compound  system  functional  remark  ionisation energy I (mean of top and bottom faces) [eV]  EA (average of both surfaces) [eV]  theoretical E_g (counting any surface states) [eV]
Pca2_1 ZrO2 (100) slab in vacuum (6 cation layers)  polar axis along c, each face with 2 extra O in peroxide form per 26 Å² surface cell  one-shot HSE06 on r2SCAN+rVV10 orbitals and geometries  not checked against measurements; the k-mesh can miss a band edge  8.80  4.09  4.71